DFT results

Task: estimate the SOGGA result for the (100) face of CoGe2 (C2/m, monoclinic) (slab thickness = 10.8 Å).
Answer: density of states within about 0.2 eV of the Fermi level 0.525 states/eV per atom

Q: What does SOGGA give for the (110) surface of MnRuNiAl (F-43m) (8.2 Å film)?
A: The density of states within about 0.2 eV of the Fermi level is 0.943 states/eV per atom, the spin polarisation near the Fermi level is 36.05 % and the largest spin moment on one atom is 3.515 μB.

Task: estimate the PBEsol result for the (010) face of AuCuSn3 (P-1, triclinic) (slab thickness = 13.8 Å).
Answer: density of states within about 0.2 eV of the Fermi level 0.453 states/eV per atom

Task: estimate the HSE06 result for the (0001) face of Sc4IrNi2 (R-3m, rhombohedral) (slab thickness = 14.4 Å).
Answer: density of states within about 0.2 eV of the Fermi level 0.376 states/eV per atom